When the (010) surface of Sr2GaSbP [P21/m] (6.6 Å film) is calculated with r2SCAN, the ⟨dNN⟩ is 2.631 Å, the separation of the film's two opposite outermost atomic planes is 5.063 Å and the shortest nearest-neighbor distance is 2.222 Å.
When the (101̄0) face of PdPtSb₂ [P3̄m1] (d_slab = 3.6 Å) is calculated with v2-sregTM, the electron work function is 5.1 eV.
We ran HSE06 on YHg3 [P63/mmc] and found that its DOS within ~0.4 eV of EF is 0.433 states/eV per atom.
When the point defect Sb_Te (site 5 of 5) in Bi₄STe₅ [P1] (1 out of 15) is calculated with LDA, the calculated E_gap (HOMO-LUMO) is 0.000 eV.
We ran r2SCAN on Fe₃Al [Immm] (remark: doubtful: it relaxed to a cell whose proportions differ from the given one's by over 8%) and found that its cell volume per atom is 12 Å³/atom.
When the point defect Se_S (q = 0) (site 2 of 7) in TaW₃S₇Se [Pm] (supercell of 24 atoms) is calculated with r2SCAN+D3(BJ), the DOS within ~0.4 eV of EF is 0.258 states/eV per atom.
We ran BEEF-vdW on the point defect W_Cr in VCr₄Al [F4̄3m] (1 out of 16) and found that its DOS within ~0.4 eV of EF is 0.673 states/eV per atom.
We ran r2SCAN on the point defect V_Lu (q = 0) in LaLuO₃ [P6₃/mmc] (supercell of 30 atoms) and found that its net spin magnetization integrated over the cell is 3 μ_B and its largest single-site spin moment (m_max) is 0.625 μ_B.
When the point defect V_Ca (q = 0) in Li₂BaCaP₂ [P3̄m1] (54 atoms per supercell, pure elements as reference) is calculated with PBEsol, the defect formation energy is 3.0 eV.
When Ba₂Sc₂Cu₂Te₃Se₃ [Cm] is calculated with MACE-MPA-0 (machine-learned potential), the Hill-averaged shear modulus GH is 21.06 GPa, the Hill Young's modulus EH is 53.23 GPa, the maximum phonon frequency at Γ (simulation cell) is 215.3 cm^-1, the BaScCuTe₃–BaScCuSe₃ mixing energy (Cmcm endmembers as reference) is 20.11 meV per atom, the polycrystalline Poisson's ratio ν (Hill average) is 0.263 and the polycrystalline longitudinal elastic wave velocity vl is 3.431 km/s.
We ran PBEsol on the point defect Cd_Ag in LaPt₄Ag [F4̄3m] (1 out of 4) and found that its energy of substitution is -0.7 eV.
We ran HSE03 on WPt₅Zn₄ [P4/mmm] and found that its calculated band-gap energy is 0.0 eV.